With HSE06, we obtain for Cu2GeSe3 (space group P31m) a density of states within about 0.4 eV of the Fermi energy of 0.277 states/eV per atom. With PET-MAD-S 1.6 (machine-learned potential), we obtain for a neutral Sc_i center in Sc7P3 (space group P63mc) (Sc-rich case, periodic cell with 40 atoms) an energy of formation of 3.86 eV. Calculations on a neutral Ir_i center in La2Ir4AsP3 (space group P-4m2) (30-site supercell) with mBEEF yield a density of states within about 0.4 eV of the Fermi energy of 0.399 states/eV per atom. Calculations on a Ti5WGe2Si2(100) slab (space group Cmmm) (5.3-Å-thick slab) with HSE06 yield a theoretical band gap of 0.00 eV. With HSE06, we obtain for Cd substituting for Ag in W4Ag (space group I4/m) (1 in 5) a substitutional energy of -0.40 eV. With r2SCAN, we obtain for a P_S center (site 2 of 2) in a sheet of Sn3S5Se (1/20 substitution) a substitutional energy of 2.60 eV. With PBEsol, we obtain for a L12 TiIr3(111) slab (space group Pm-3m) (8.9-Å-thick slab) a work function of 5.14 eV. With TASK, we obtain for HfNbMnCo (space group F-43m) a total magnetic moment per atom of 0.60 Bohr magnetons per atom. Calculations on BaAg2BiAs (space group P4/nmm) with PBEsol (remark: without LO-TO splitting) yield a highest-frequency Γ mode without LO–TO splitting of 204 cm⁻¹. With HISS, we obtain for a freestanding sheet of GaSF (space group P3m1) (1L) (remark: doubtful) an E_vac − E_CBM of 2.85 eV. With r2SCAN, we obtain for a Ge_P center in H2MnP2O7 (space group C2/c) (1/8 substitution) (remark: doubtful) a substitutional energy of 2.71 eV. With vdW-DF-cx, we obtain for Sc5PtAu4 (space group P4/mmm) a theoretical band gap of 0.00 eV. With LDA, we obtain for Cs2NbClI5 (space group I4mm) (remark: doubtful: it includes the strain energy of another functional's geometry) an E_form of -1.38 eV atom⁻¹. With PBEsol, we obtain for RhGe4 (space group P3121) an E_form of -0.25 eV atom⁻¹. Calculations on a Ru2PtAl3(100) slab (space group Cmmm) (8.4-Å-thick slab) with PBEsol yield a work function of 4.92 eV. Calculations on a NbV2C(010) slab (space group Cmcm) (4.4-Å-thick slab) with r²SCAN+D3(BJ)-ATM yield a density of states within about 0.2 eV of the Fermi energy of 1.201 states/eV per atom.